First-principles data

[r²SCAN] SiC (carborundum) (F-43m, #216), [100] compression with full transverse and shear relaxation: lowest elastic wave modulus when strained 28% in compression = 38.9 GPa
[r²SCAN] ZnO (zinc(II) oxide) (P63mc, #186), WZ phase, relaxed shear along [1-100] on (0001), constant P = −2 GPa, τ and γ referenced to the hydrostatic state: stiffness of the softest long-wavelength acoustic mode at a shear strain of 31.5% = 5.8 GPa
[r²SCAN] Ru (ruthenium metal) (Fm-3m, #225), relaxed [111] tensile loading at a fixed hydrostatic pressure of −2 GPa, stress and strain measured from equilibrium at that pressure: effective elastic modulus of the slowest sound wave at tensile strain ε = 2.5% = 112.6 GPa
[r²SCAN] Hf (P63/mmc), in tension along [2-1-10], other stresses relaxed: effective elastic modulus of the slowest sound wave at tensile strain ε = 6.2% = 20.6 GPa